crystal  case  method  aluminum-27 nuclear quadrupole coupling eQV_zz/h [MHz]  site spin magnetisation (Voronoi-cell integration) [electrons]
aluminum nitride  Mg–O defect pair (Mg_Al–O_N), charge +1, spin 1/2, about Cs symmetry, nucleus: Al with 4 N at 1.87 to 1.91 Å, 1.91 Å from the atom with the most spin  PBEsol on HSE06 geometries  3.63  0.003